Relaxed structures from a DFT study of HCO adsorbed on Ir(211) precovered with 1.6 (MeCp) per nm²

They can include metastable forms and reference structures, such as a clean host or a free molecule. Learned potentials proposed many of the starting structures, and made any amorphous part.

A slab (C19H22Ir120O), relaxed in rev-vdW-DF2 with the first 60 atoms held:
162
Lattice="13.643 0 0 -2.7286 13.3674 0 0 0 25" pbc="T T F"
Ir 6.822 0 6
Ir -0.273 1.337 6
Ir 6.276 2.674 6
Ir -0.819 4.01 6
Ir 5.73 5.347 6
Ir -1.364 6.684 6
Ir 5.184 8.02 6
Ir -1.91 9.357 6
Ir 4.639 10.694 6
Ir -2.456 12.031 6
Ir 2.183 0.446 6.788
Ir 8.732 1.782 6.788
Ir 1.637 3.119 6.788
Ir 8.186 4.456 6.788
Ir 1.091 5.792 6.788
Ir 7.64 7.129 6.788
Ir 0.546 8.466 6.788
Ir 7.094 9.803 6.788
Ir 0 11.139 6.788
Ir 6.549 12.476 6.788
Ir 11.187 0.891 7.575
Ir 4.093 2.228 7.575
Ir 10.642 3.565 7.575
Ir 3.547 4.901 7.575
Ir 10.096 6.238 7.575
Ir 3.002 7.575 7.575
Ir 9.55 8.912 7.575
Ir 2.456 10.248 7.575
Ir 9.004 11.585 7.575
Ir 1.91 12.922 7.575
Ir 0 0 8.363
Ir 6.549 1.337 8.363
Ir -0.546 2.674 8.363
Ir 6.003 4.01 8.363
Ir -1.091 5.347 8.363
Ir 5.457 6.684 8.363
Ir -1.637 8.02 8.363
Ir 4.912 9.357 8.363
Ir -2.183 10.694 8.363
Ir 4.366 12.031 8.363
Ir 9.004 0.446 9.151
Ir 1.91 1.782 9.151
Ir 8.459 3.119 9.151
Ir 1.364 4.456 9.151
Ir 7.913 5.792 9.151
Ir 0.819 7.129 9.151
Ir 7.367 8.466 9.151
Ir 0.273 9.803 9.151
Ir 6.822 11.139 9.151
Ir -0.273 12.476 9.151
Ir 4.366 0.891 9.938
Ir 10.914 2.228 9.938
Ir 3.82 3.565 9.938
Ir 10.369 4.901 9.938
Ir 3.274 6.238 9.938
Ir 9.823 7.575 9.938
Ir 2.729 8.912 9.938
Ir 9.277 10.248 9.938
Ir 2.183 11.585 9.938
Ir 8.732 12.922 9.938
Ir 13.346 1.327 10.732
Ir 6.252 2.656 10.721
Ir 12.799 4.006 10.72
Ir 5.7 5.342 10.719
Ir 12.254 6.677 10.717
Ir 5.156 8.021 10.713
Ir 11.708 9.359 10.721
Ir 4.615 10.694 10.724
Ir 11.163 12.03 10.723
Ir 4.073 13.364 10.729
Ir 2.169 0.435 11.479
Ir 8.716 1.767 11.477
Ir 1.621 3.106 11.454
Ir 8.152 4.444 11.46
Ir 1.062 5.781 11.451
Ir 7.611 7.122 11.457
Ir 0.516 8.467 11.455
Ir 7.064 9.806 11.459
Ir -0.029 11.146 11.481
Ir 6.531 12.482 11.476
Ir 10.098 6.238 12.246
Ir 11.191 0.886 12.287
Ir 4.103 2.23 12.332
Ir 10.65 3.554 12.282
Ir 3.549 4.897 12.295
Ir 3 7.558 12.274
Ir 9.555 8.922 12.261
Ir 2.465 10.262 12.274
Ir 9.016 11.588 12.324
Ir 1.912 12.928 12.286
Ir 0.012 0.007 13.135
Ir 6.557 1.336 13.132
Ir -0.545 2.672 13.133
Ir 5.998 4.004 13.095
Ir 12.539 5.347 13.144
Ir 5.455 6.694 13.098
Ir 11.989 8.008 13.129
Ir 4.903 9.357 13.142
Ir 11.458 10.699 13.126
Ir 4.376 12.034 13.131
Ir 1.878 1.805 13.767
Ir 8.424 3.156 13.764
Ir 1.304 4.454 13.753
Ir 7.873 5.787 13.787
Ir 0.785 7.123 13.771
Ir 7.329 8.456 13.774
Ir 0.244 9.759 13.758
Ir 6.796 11.103 13.766
Ir 8.946 0.442 13.912
Ir -0.327 12.455 13.913
Ir 10.267 4.926 14.497
Ir 2.628 8.878 14.486
Ir 9.203 10.22 14.537
Ir 2.107 11.514 14.548
Ir 4.289 0.875 14.567
Ir 10.825 2.262 14.555
Ir 3.751 3.578 14.595
Ir 3.202 6.261 14.587
Ir 9.74 7.564 14.582
Ir 8.652 12.895 14.563
H 6.899 5.612 15.797
C 9.155 0.494 16.09
C -0.108 12.461 16.093
C 9.831 8.346 16.348
C 3.269 0.415 16.392
C 9.763 1.835 16.377
C 0.97 11.46 16.374
C 7.532 12.89 16.395
H 8.155 0.29 16.494
O 9.558 9.587 16.527
H -1.107 12.262 16.497
C 4.675 0.211 16.642
C 11.168 1.68 16.648
C 2.97 4.082 16.558
C 2.669 5.544 16.558
C 11.485 0.235 16.676
H 9.16 2.676 16.724
C 4.41 3.945 16.655
C 4.992 5.265 16.696
C 3.935 6.241 16.662
H 0.737 10.448 16.712
C 2.221 12.123 16.661
H 2.691 1.253 16.782
C 6.422 5.56 16.826
H 7.331 11.88 16.762
H 2.251 3.356 16.936
H 1.718 5.941 16.913
H 4.947 3.068 17.016
H 4.075 7.269 16.997
H 4.335 11.876 17.044
H 13.587 0.207 17.11
H 5.328 0.912 17.169
H 11.793 2.414 17.16
H 6.613 6.541 17.283
H 10.152 7.8 17.26
H 10.047 11.997 17.331
H 6.968 4.766 17.356
H 3.355 10.431 17.354
C 3.365 11.528 17.429
C 9.933 13.083 17.447
H 3.299 11.809 18.496
H 9.807 13.309 18.522

A slab (C19H22Ir120O), relaxed in rev-vdW-DF2 with the first 60 atoms held:
162
Lattice="13.643 0 0 -2.7286 13.3674 0 0 0 25" pbc="T T F"
Ir 6.822 0 6
Ir -0.273 1.337 6
Ir 6.276 2.674 6
Ir -0.819 4.01 6
Ir 5.73 5.347 6
Ir -1.364 6.684 6
Ir 5.184 8.02 6
Ir -1.91 9.357 6
Ir 4.639 10.694 6
Ir -2.456 12.031 6
Ir 2.183 0.446 6.788
Ir 8.732 1.782 6.788
Ir 1.637 3.119 6.788
Ir 8.186 4.456 6.788
Ir 1.091 5.792 6.788
Ir 7.64 7.129 6.788
Ir 0.546 8.466 6.788
Ir 7.094 9.803 6.788
Ir 0 11.139 6.788
Ir 6.549 12.476 6.788
Ir 11.187 0.891 7.575
Ir 4.093 2.228 7.575
Ir 10.642 3.565 7.575
Ir 3.547 4.901 7.575
Ir 10.096 6.238 7.575
Ir 3.002 7.575 7.575
Ir 9.55 8.912 7.575
Ir 2.456 10.248 7.575
Ir 9.004 11.585 7.575
Ir 1.91 12.922 7.575
Ir 0 0 8.363
Ir 6.549 1.337 8.363
Ir -0.546 2.674 8.363
Ir 6.003 4.01 8.363
Ir -1.091 5.347 8.363
Ir 5.457 6.684 8.363
Ir -1.637 8.02 8.363
Ir 4.912 9.357 8.363
Ir -2.183 10.694 8.363
Ir 4.366 12.031 8.363
Ir 9.004 0.446 9.151
Ir 1.91 1.782 9.151
Ir 8.459 3.119 9.151
Ir 1.364 4.456 9.151
Ir 7.913 5.792 9.151
Ir 0.819 7.129 9.151
Ir 7.367 8.466 9.151
Ir 0.273 9.803 9.151
Ir 6.822 11.139 9.151
Ir -0.273 12.476 9.151
Ir 4.366 0.891 9.938
Ir 10.914 2.228 9.938
Ir 3.82 3.565 9.938
Ir 10.369 4.901 9.938
Ir 3.274 6.238 9.938
Ir 9.823 7.575 9.938
Ir 2.729 8.912 9.938
Ir 9.277 10.248 9.938
Ir 2.183 11.585 9.938
Ir 8.732 12.922 9.938
Ir 6.792 0.009 10.716
Ir 13.344 1.338 10.724
Ir 6.258 2.672 10.724
Ir 12.802 4.006 10.728
Ir 5.704 5.339 10.73
Ir 12.254 6.67 10.726
Ir 5.158 8.01 10.717
Ir 11.709 9.353 10.718
Ir 4.61 10.685 10.72
Ir 11.163 12.025 10.718
Ir 2.151 0.446 11.455
Ir 8.704 1.788 11.481
Ir 1.617 3.126 11.475
Ir 8.171 4.443 11.477
Ir 1.078 5.779 11.479
Ir 7.621 7.115 11.456
Ir 0.519 8.453 11.458
Ir 7.064 9.797 11.457
Ir -0.025 11.13 11.452
Ir 6.514 12.474 11.459
Ir 9.006 11.589 12.245
Ir 11.195 0.902 12.282
Ir 4.104 2.246 12.28
Ir 10.643 3.571 12.286
Ir 3.548 4.907 12.287
Ir 10.106 6.239 12.325
Ir 3.007 7.576 12.322
Ir 9.554 8.902 12.26
Ir 2.456 10.244 12.293
Ir 1.915 12.904 12.278
Ir 6.542 1.34 13.143
Ir -0.543 2.677 13.126
Ir 6.012 4.019 13.134
Ir -1.079 5.347 13.132
Ir 5.462 6.684 13.135
Ir 12.002 8.019 13.131
Ir 4.916 9.345 13.104
Ir 11.438 10.694 13.134
Ir 4.355 12.035 13.09
Ir 10.905 13.36 13.138
Ir 8.985 0.398 13.763
Ir 1.88 1.74 13.76
Ir 7.88 5.817 13.765
Ir 0.784 7.154 13.764
Ir 7.331 8.461 13.776
Ir 0.213 9.803 13.752
Ir 6.78 11.131 13.788
Ir -0.306 12.468 13.772
Ir 8.404 3.1 13.908
Ir 1.306 4.436 13.912
Ir 4.26 0.861 14.491
Ir 9.749 7.574 14.539
Ir 8.648 12.86 14.496
Ir 10.838 2.162 14.552
Ir 3.74 3.499 14.56
Ir 10.293 4.895 14.563
Ir 3.194 6.229 14.556
Ir 2.655 8.926 14.592
Ir 9.192 10.227 14.584
Ir 2.112 11.608 14.588
H 5.806 10.973 15.797
C 8.62 3.132 16.09
C 1.51 4.475 16.086
C 9.702 2.136 16.378
C 2.593 3.477 16.383
C 9.26 4.457 16.391
C 2.15 5.8 16.377
C 9.569 9.54 16.352
H 7.62 2.929 16.489
H 0.508 4.294 16.493
O 9.806 8.293 16.53
C 10.665 4.262 16.649
C 3.553 5.607 16.639
C 1.872 9.434 16.556
C 1.583 10.898 16.56
H 9.474 1.127 16.727
H 2.363 2.469 16.734
C 10.947 2.807 16.667
C 3.835 4.156 16.67
H 1.562 6.639 16.748
C 3.31 9.283 16.654
C 3.904 10.597 16.695
C 2.856 11.583 16.66
H 8.686 5.31 16.758
C 5.338 10.874 16.826
H 1.144 8.714 16.93
H 0.637 11.301 16.92
H 3.84 8.403 17.016
H 3.004 12.61 16.995
H 13.061 2.561 17.053
H 5.923 4.109 17.17
H 11.305 4.984 17.16
H 4.204 6.312 17.161
H 5.106 2.529 17.301
H 5.885 10.053 17.311
H 9.633 10.166 17.268
H 5.537 11.831 17.329
H 12.082 1.118 17.369
C 12.091 2.215 17.439
C 4.987 3.61 17.46
H 12.025 2.502 18.504
H 4.829 3.792 18.539

A slab (C19H22Ir120O), relaxed in rev-vdW-DF2 with the first 60 atoms held:
162
Lattice="13.643 0 0 -2.7286 13.3674 0 0 0 25" pbc="T T F"
Ir 6.822 0 6
Ir -0.273 1.337 6
Ir 6.276 2.674 6
Ir -0.819 4.01 6
Ir 5.73 5.347 6
Ir -1.364 6.684 6
Ir 5.184 8.02 6
Ir -1.91 9.357 6
Ir 4.639 10.694 6
Ir -2.456 12.031 6
Ir 2.183 0.446 6.788
Ir 8.732 1.782 6.788
Ir 1.637 3.119 6.788
Ir 8.186 4.456 6.788
Ir 1.091 5.792 6.788
Ir 7.64 7.129 6.788
Ir 0.546 8.466 6.788
Ir 7.094 9.803 6.788
Ir 0 11.139 6.788
Ir 6.549 12.476 6.788
Ir 11.187 0.891 7.575
Ir 4.093 2.228 7.575
Ir 10.642 3.565 7.575
Ir 3.547 4.901 7.575
Ir 10.096 6.238 7.575
Ir 3.002 7.575 7.575
Ir 9.55 8.912 7.575
Ir 2.456 10.248 7.575
Ir 9.004 11.585 7.575
Ir 1.91 12.922 7.575
Ir 0 0 8.363
Ir 6.549 1.337 8.363
Ir -0.546 2.674 8.363
Ir 6.003 4.01 8.363
Ir -1.091 5.347 8.363
Ir 5.457 6.684 8.363
Ir -1.637 8.02 8.363
Ir 4.912 9.357 8.363
Ir -2.183 10.694 8.363
Ir 4.366 12.031 8.363
Ir 9.004 0.446 9.151
Ir 1.91 1.782 9.151
Ir 8.459 3.119 9.151
Ir 1.364 4.456 9.151
Ir 7.913 5.792 9.151
Ir 0.819 7.129 9.151
Ir 7.367 8.466 9.151
Ir 0.273 9.803 9.151
Ir 6.822 11.139 9.151
Ir -0.273 12.476 9.151
Ir 4.366 0.891 9.938
Ir 10.914 2.228 9.938
Ir 3.82 3.565 9.938
Ir 10.369 4.901 9.938
Ir 3.274 6.238 9.938
Ir 9.823 7.575 9.938
Ir 2.729 8.912 9.938
Ir 9.277 10.248 9.938
Ir 2.183 11.585 9.938
Ir 8.732 12.922 9.938
Ir 13.347 1.33 10.717
Ir 6.246 2.679 10.717
Ir 12.794 4.01 10.719
Ir 5.71 5.34 10.722
Ir 12.251 6.677 10.73
Ir 5.158 8.01 10.721
Ir 11.708 9.353 10.721
Ir 4.608 10.688 10.711
Ir 11.162 12.026 10.723
Ir 4.063 13.36 10.72
Ir 2.157 0.438 11.457
Ir 8.698 1.781 11.462
Ir 1.607 3.111 11.455
Ir 8.159 4.461 11.479
Ir 1.071 5.788 11.451
Ir 7.618 7.114 11.483
Ir 0.528 8.466 11.455
Ir 7.067 9.792 11.455
Ir -0.027 11.132 11.455
Ir 6.519 12.472 11.457
Ir 11.195 0.902 12.259
Ir 4.094 2.212 12.282
Ir 10.652 3.562 12.315
Ir 3.547 4.919 12.29
Ir 10.096 6.233 12.285
Ir 3.006 7.584 12.289
Ir 9.567 8.895 12.285
Ir 2.452 10.25 12.33
Ir 9.007 11.581 12.25
Ir 1.91 12.915 12.299
Ir 6.538 1.343 13.091
Ir -0.543 2.673 13.121
Ir -1.078 5.347 13.138
Ir 5.457 6.681 13.107
Ir -1.627 8.024 13.14
Ir 4.91 9.366 13.111
Ir 11.456 10.687 13.146
Ir 4.37 12.025 13.103
Ir 10.895 13.366 13.14
Ir 6.005 4.008 13.154
Ir 8.966 0.431 13.784
Ir 1.885 1.781 13.778
Ir 8.434 3.088 13.762
Ir 1.342 4.443 13.777
Ir 0.768 7.112 13.755
Ir 7.332 8.502 13.759
Ir 0.244 9.803 13.783
Ir 6.79 11.129 13.778
Ir -0.333 12.47 13.756
Ir 7.856 5.788 13.917
Ir 10.843 2.199 14.533
Ir 3.714 3.537 14.497
Ir 10.3 4.87 14.546
Ir 9.176 10.27 14.499
Ir 4.292 0.91 14.592
Ir 3.235 6.202 14.578
Ir 9.726 7.605 14.571
Ir 2.679 8.882 14.572
Ir 2.113 11.59 14.595
Ir 8.644 12.908 14.586
H 7.994 0.304 15.765
C 8.098 5.813 16.102
C 11.406 0.319 16.358
C 9.196 4.827 16.38
C 4.144 7.021 16.38
C 8.707 7.158 16.426
C 3.78 8.464 16.386
O 11.118 1.557 16.533
H 7.107 5.592 16.524
H 5.165 6.673 16.524
H 6.96 8.434 16.534
C 3.772 0.183 16.567
C 10.424 5.534 16.641
H 4.519 9.242 16.588
C 2.804 11.971 16.641
C 1.36 12.091 16.564
C 5.031 0.894 16.663
H 8.992 3.814 16.73
C 10.123 6.976 16.652
H -0.251 7.514 16.744
C 2.366 8.539 16.715
C 3.371 13.298 16.683
C 7.528 0.236 16.802
C 2.96 6.274 16.761
H 2.819 0.57 16.927
H 0.23 5.804 16.934
C 1.868 7.192 16.875
H 0.653 11.354 16.947
H 5.16 1.923 17
H 3.358 11.107 17.007
H 11.296 5.104 17.136
H 2.933 5.256 17.148
C 7.881 8.218 17.101
H 1.845 9.394 17.143
C 0.469 6.836 17.229
H 10.751 7.704 17.169
H 8.438 9.163 17.198
H 7.719 1.212 17.27
H 5.362 12.808 17.312
H 8.963 13.137 17.279
H 7.593 7.874 18.112
H 0.331 6.924 18.323

A slab (C19H22Ir120O), relaxed in rev-vdW-DF2 with the first 60 atoms held:
162
Lattice="13.643 0 0 -2.7286 13.3674 0 0 0 25" pbc="T T F"
Ir 6.822 0 6
Ir -0.273 1.337 6
Ir 6.276 2.674 6
Ir -0.819 4.01 6
Ir 5.73 5.347 6
Ir -1.364 6.684 6
Ir 5.184 8.02 6
Ir -1.91 9.357 6
Ir 4.639 10.694 6
Ir -2.456 12.031 6
Ir 2.183 0.446 6.788
Ir 8.732 1.782 6.788
Ir 1.637 3.119 6.788
Ir 8.186 4.456 6.788
Ir 1.091 5.792 6.788
Ir 7.64 7.129 6.788
Ir 0.546 8.466 6.788
Ir 7.094 9.803 6.788
Ir 0 11.139 6.788
Ir 6.549 12.476 6.788
Ir 11.187 0.891 7.575
Ir 4.093 2.228 7.575
Ir 10.642 3.565 7.575
Ir 3.547 4.901 7.575
Ir 10.096 6.238 7.575
Ir 3.002 7.575 7.575
Ir 9.55 8.912 7.575
Ir 2.456 10.248 7.575
Ir 9.004 11.585 7.575
Ir 1.91 12.922 7.575
Ir 0 0 8.363
Ir 6.549 1.337 8.363
Ir -0.546 2.674 8.363
Ir 6.003 4.01 8.363
Ir -1.091 5.347 8.363
Ir 5.457 6.684 8.363
Ir -1.637 8.02 8.363
Ir 4.912 9.357 8.363
Ir -2.183 10.694 8.363
Ir 4.366 12.031 8.363
Ir 9.004 0.446 9.151
Ir 1.91 1.782 9.151
Ir 8.459 3.119 9.151
Ir 1.364 4.456 9.151
Ir 7.913 5.792 9.151
Ir 0.819 7.129 9.151
Ir 7.367 8.466 9.151
Ir 0.273 9.803 9.151
Ir 6.822 11.139 9.151
Ir -0.273 12.476 9.151
Ir 4.366 0.891 9.938
Ir 10.914 2.228 9.938
Ir 3.82 3.565 9.938
Ir 10.369 4.901 9.938
Ir 3.274 6.238 9.938
Ir 9.823 7.575 9.938
Ir 2.729 8.912 9.938
Ir 9.277 10.248 9.938
Ir 2.183 11.585 9.938
Ir 8.732 12.922 9.938
Ir 13.351 1.332 10.721
Ir 6.248 2.669 10.724
Ir 12.795 3.999 10.723
Ir 5.707 5.334 10.72
Ir 12.251 6.679 10.719
Ir 5.157 8.011 10.718
Ir 11.703 9.355 10.714
Ir 4.609 10.698 10.712
Ir 11.16 12.032 10.725
Ir 4.069 13.361 10.721
Ir 0.524 8.458 11.447
Ir 2.155 0.452 11.48
Ir 8.71 1.779 11.456
Ir 1.616 3.104 11.483
Ir 8.171 4.449 11.453
Ir 1.069 5.779 11.459
Ir 7.614 7.122 11.463
Ir 7.062 9.795 11.461
Ir -0.033 11.139 11.456
Ir 6.522 12.471 11.457
Ir 11.193 0.906 12.27
Ir 4.091 2.232 12.281
Ir 10.64 3.576 12.348
Ir 3.557 4.903 12.323
Ir 10.098 6.234 12.281
Ir 3.012 7.573 12.294
Ir 9.554 8.899 12.288
Ir 2.459 10.231 12.275
Ir 9.009 11.58 12.256
Ir 1.917 12.937 12.274
Ir 6.55 1.339 13.126
Ir -0.542 2.678 13.128
Ir 6.02 3.998 13.15
Ir 12.546 5.348 13.108
Ir 5.467 6.674 13.102
Ir 12.003 8.025 13.109
Ir 4.908 9.364 13.087
Ir 11.451 10.685 13.14
Ir 10.896 13.364 13.127
Ir 4.368 12.032 13.154
Ir 0.769 7.13 13.749
Ir 8.968 0.432 13.778
Ir 8.435 3.098 13.779
Ir 1.337 4.476 13.764
Ir 7.865 5.781 13.753
Ir 7.342 8.479 13.792
Ir 0.243 9.795 13.773
Ir 6.793 11.129 13.781
Ir -0.307 12.434 13.759
Ir 1.85 1.761 13.917
Ir 4.285 0.826 14.545
Ir 10.843 2.196 14.545
Ir 9.177 10.258 14.508
Ir 2.081 11.555 14.485
Ir 3.741 3.55 14.557
Ir 10.31 4.88 14.641
Ir 3.223 6.256 14.589
Ir 9.766 7.579 14.57
Ir 2.65 8.935 14.596
Ir 8.646 12.904 14.587
H 6.403 8.291 15.805
C 2.074 1.771 16.098
H -0.23 6.446 16.069
C 11.473 0.31 16.355
C 3.172 0.786 16.383
C 2.706 3.102 16.383
H 1.077 1.57 16.51
O 11.211 1.555 16.532
C 11.394 5.89 16.508
C 9.273 6.919 16.547
C 10.693 7.196 16.488
C 4.115 2.924 16.634
H -0.426 4.748 16.578
C 9.144 5.434 16.552
C 2.512 6.742 16.57
C 3.959 6.681 16.619
C 2.137 8.188 16.571
C 4.414 1.474 16.654
H 8.201 4.912 16.713
C -0.787 5.774 16.745
C 4.468 8.031 16.673
C 3.365 8.949 16.672
H 0.227 13.142 16.735
H 2.116 3.937 16.76
C 10.435 4.849 16.774
C 5.882 8.39 16.808
H 11.177 8.1 16.863
H 1.17 8.541 16.928
H 6.537 1.351 17.004
H 4.55 5.83 16.959
H 1.859 5.984 16.999
H 8.538 7.559 17.032
H 3.456 9.98 17.014
H 6.032 9.43 17.127
H 4.757 3.635 17.16
H 10.656 3.863 17.184
H 9.05 13.128 17.27
H 2.932 13.2 17.285
C 5.599 0.925 17.392
H 6.408 7.695 17.48
H -0.562 6.073 17.786
H 5.529 1.172 18.467
